Q: What does PBEsol give for rhombohedral CaZrSb2 (space group #160)?
A: The θD^el is 234.7 K.

Task: estimate the r²SCAN result for hexagonal HgZn2S3 (space group #186) (remark: without LO-TO splitting).
Answer: highest Γ-point phonon frequency 339 cm⁻¹